Crystal; Space group; Functional; Energy of mixing from Cs2SnCl2I2 and Cs2SnBr2I2 in the I4/mmm structure [meV/atom]
Cs₂SnBrClI₂; C2/m, #12; RPA@r²SCAN; 3.424